Calculated properties

## HgFeC4N4S4 (space group I-4), neutral C_N defect, 28-site supercell
r2SCAN meta-GGA results
density of states N(E) averaged over approximately EF ± 0.4 eV: 0.139 states/eV per atom
spin polarization P close to the Fermi level: -99.68 %
total spin magnetic moment of the cell: 8.999 μ_B
highest spin magnetic moment among all atomic sites: 3.713 μ_B